DFT results

[r²SCAN+rVV10] clean Si(001)-2×1, strained by +3.0% in its plane, neutral C atom on Si's site, 2.51 nm² cell (remark: a bare dimer is flat rather than buckled in some state; on this stretched face a flat dimer may be lower): Hirshfeld charge of the C atom (in the sixth atomic layer) = -0.25 e, Hirshfeld charge of the C atom (in the ninth atomic layer) = -0.25 e